Simulation summary

HfNiSi4 (No. 166) by r2SCAN+rVV10 -> volume 15.3 Å³/atom
ordered Ba0.5Sr0.5TaNO2 (No. 107) by r2SCAN+rVV10 -> volume 13.7 Å³/atom
Pb3SnSe3Te (R3m), -2% biaxial strain in the (0001) plane by DFT (PBEsol) -> volume 28.5 Å³/atom
Z-phase TaCrN (No. 129), +0.75% biaxial strain in the (001) plane by hybrid DFT (HSE06) -> volume 11.0 Å³/atom
CuGeBiTe (No. 160) by DFT (r2SCAN) -> volume 28.6 Å³/atom
Mn2Co3Al (No. 65) by DFT (PBEsol) -> volume 11.1 Å³/atom
PdMgSn (No. 216) by PET-OMAD-S (machine-learned potential) -> volume 20.6 Å³/atom
Au2AgCuIn2 (No. 115) by r2SCAN+SOC -> volume 20.9 Å³/atom
BaMgPH (P3m1) by optB88-vdW -> volume 21.6 Å³/atom
LiCu2SbS4 (I-42m) by SevenNet-l3i5 (machine-learned potential) -> volume 20.5 Å³/atom
Hf3TiCN2 (I4mm) by hybrid DFT (HSE06) -> volume 12.9 Å³/atom
ordered AuSI0.75Br0.25 (No. 1) by r2SCAN+D3(BJ) -> volume 27.5 Å³/atom